Simulation summary

amorphous HfO2 with 6.7 OH per nm², reaction C3H4F3S* → C3H3F3 + S* + H* at a full inhibitor layer of CF3C2H4SH (bound by CF3C2H4SH + OH* → C3H4SF3* + H2O; 3.3 per nm²), 1.19 nm² cell / transition-state theory on HSE06-D3(BJ)//r2SCAN+rVV10 (remark: r2SCAN+rVV10 missed its lab check on layers' densities and losses; one patch of a glass that a learned potential made; with estimated vibrations) / log10 of the forward rate coefficient in s⁻¹ at 250 °C: -6.2